DFT results

rev-vdW-DF2 predicts that ordered ScZn0.75Cd0.25Sn in Imm2 (remark: doubtful: it includes the strain energy of another functional's geometry) has an energy of mixing from ScZnSn and ScCdSn in the P63/mmc structure of 7.580 meV/atom.